DFT results

Calculations on Sn3GeO4 (P1) with r2SCAN+rVV10 yield a mean interatomic distance between tin and its 3 nearest neighbouring atoms of 2.129 Å.
Calculations on a neutral In-on-Al antisite (site 1 of 2) in In3Al2Sb5 (Cm) (30-atom cell, from the pure elements) with vdW-DF2 (remark: doubtful: it includes the strain energy of another functional's geometry) yield a formation energy E_f of 0.84 eV.
With GGA-PBEsol, we obtain for the (100) surface of TbNi2B2C (I4/mmm) (7.0 Å film) a workfunction of 4.09 eV.
Calculations on a 2D form of monoclinic PoHgSe₂ (C2/m, #12) (3 ML) with rVV10 yield a cleavage energy of 0.60 J/m2.
Calculations on monoclinic Ti₂Zr₂TeSe₄S₃ (Pm, #6) with rev-vdW-DF2 yield a density of states N(E) averaged over approximately EF ± 0.4 eV of 0.292 states/eV per atom and an alloy formation enthalpy from the P2/m parent compounds ZrTiSe₂S₂ and ZrTiTe₂Se₂ of 1.282 meV/atom.
With HSE03, we obtain for tetragonal Mo₂WO₆ (100) (P4₂/mnm, #136) (slab thickness = 9.8 Å) (remark: doubtful: it includes the strain energy of another functional's geometry) a surface energy of 1.28 J/m2.
Calculations on hexagonal Ga₃IrMg₃Ge₂ (P6̄2m, #189) with r²SCAN yield a cell parameter a of 6.766 Å, a c of 3.966 Å, a mass per unit volume of 6.542 g/cm³, a mean nearest-neighbour distance of 2.625 Å and a smallest interatomic separation of 2.580 Å.
With BEEF-vdW, we obtain for tetragonal Al₄Pt₂RhRu (P4mm, #99) a density of states N(E) averaged over approximately EF ± 0.4 eV of 0.308 states/eV per atom.
Calculations on the point defect Al_In in chalcopyrite InAgTe₂ (10% Al-doped) with HSE yield a cell parameter a of 6.517 Å, a c of 12.75 Å, an average of the 4 shortest interatomic distances from the doping site of 2.644 Å and a ΔV/V (per-atom volumes) of -1.026 %.
With r²SCAN, we obtain for the (010) surface of CuCdGaS3 (Cm) (5.7 Å film) a surface energy of 0.50 J/m2.
Calculations on the (11-20) surface of CaAg2S2 (P-3m1) (4.1 Å film) with r²SCAN yield a surface energy of 0.61 J/m2.
Calculations on the point defect P_As (site 2 of 2) in triclinic La₆GeAs₃S₂ (P1̄, #2) (1/9 substitution) with GGA-PBEsol yield a substitution energy of -0.09 eV.